| crystal | space group | system | functional | remark | result |
|---|---|---|---|---|---|
| GaAl4N5 | I-4 | (100) surface, 10.4 Å film | HSE06 | - | E_vac − E_CBM 4.61 eV |
| LuAu4 | I4/m | (110) surface, 14.1 Å film | BEEF-vdW | doubtful: it includes the strain energy of another functional's geometry | E_surf 0.94 J m-2 |
| cubic AgBiMg(110) surface | F-43m | thickness t = 21.1 Å | HSEsol | - | density of states within about 0.2 eV of the Fermi energy 0.133 states/eV per atom |
| tetragonal C6Ti5Zr | P4/mmm | Va_C^0 center (site 3 of 4), pure-element reservoirs, 48-atom supercell | SevenNet-0 (machine-learned potential) | - | E_form 0.61 eV |